First-principles data

We ran HSE06 on monoclinic Ca3Cu12FeSn16O48 (Cm, monoclinic) and found that its calculated electronic band gap is 2.63 eV.